[DFT-PBE] TaSbO5 (P2/m, no. 10): avg. NN distance at the Sb site (6 neighbors) = 2.004 Å
[DFT-PBEsol] Pb2Sb2Te5 (Cm): avg. NN distance at the Sb site (6 neighbors) = 3.086 Å
[DFT (LDA)] TaLi2SbO6 (C2/m, no. 12): avg. NN distance at the Sb site (6 neighbors) = 1.996 Å
[r2SCAN+D3(BJ)] SbI3 (R-3), on the lattice of AsI3 (remark: doubtful): avg. NN distance at the Sb site (6 neighbors) = 3.009 Å
[DFT-PBEsol] BiAg2SbS4 (C2/m, no. 12): avg. NN distance at the Sb site (6 neighbors) = 2.766 Å
[DFT-PBEsol] TaAl2SbO8 (Cm, no. 8): avg. NN distance at the Sb site (6 neighbors) = 1.997 Å
[DFT-PBE] Y4SbO4Cl (P2/m, no. 10): avg. NN distance at the Sb site (6 neighbors) = 3.056 Å